Computed values

- low-density a-InGaZnO4 model with ρ = 5.53 g·cm⁻³, O atom (bonded to 1 In and 2 Ga; 3.50 Å from the defect) at an O vacancy holding one H (charge +1; as H on metal; the missing O was bonded to 2 In and 1 Ga; nearest metals In at 2.1 Å, In at 2.2 Å, Ga at 2.9 Å, Zn at 3.8 Å and Zn at 4.1 Å): HSE06 on r2SCAN geometries (remark: such values missed their lab check; a learned potential made the glass) electric quadrupole coupling constant C_Q of the O-17 nucleus 4.53 MHz